Compound	System	Theory	Remark	Result
an isolated pair of neutral Sr and Rh atoms	lowest electronic state found, head-on collision, by centre-of-mass energy	scalar-relativistic MP2	not checked against measurements; less sure, as one determinant describes the pair poorly; far from CCSD(T), as second order isn't enough	closest-approach distance at 1 eV 1.731 Å; closest-approach distance at 3 eV 1.665 Å
cleavage of iodine from surface-bound SiI3, with SiI2 and I both staying adsorbed, on CoSi2(111) terminated by silicon	-	r2SCAN+rVV10//rev-vdW-DF2	the same calculation in rev-vdW-DF2 missed its lab check; the top lies below the separated reactants or products	reaction barrier measured from the adsorbed reactant -0.03 eV